DFT results

An O atom (of a hydroxyl; neighbours Zn at 2.07 Å (which has 4 O), In at 2.27 Å (6 O), In at 2.37 Å (6 O); H at 0.970 Å; 0.97 Å from the defect) at interstitial H (charge +1; as a hydroxyl; nearest metals Zn at 2.4 Å, In at 2.7 Å, In at 2.7 Å, In at 2.8 Å and Zn at 2.9 Å) in amorphous phase of In-Ga-Zn-O with 2:1:2 cation stoichiometry (broadening = 1 eV, energy calibrated to expt. ZnO peak) was studied in r²SCAN with a full core hole (remark: such values missed their lab check; a learned potential made the glass), where its onset energy of the oxygen K-edge NEXAFS spectrum at the 0.25 Mb level equals 533.54 eV, its intensity-weighted mean energy of the O K-edge absorption (528–548 eV) equals 538.82 eV, its oxygen K-edge absorption peak energy (1st of 2 peaks) equals 535.2 eV and its photon energy of O K-edge absorption peak 2 of 2 equals 539.4 eV.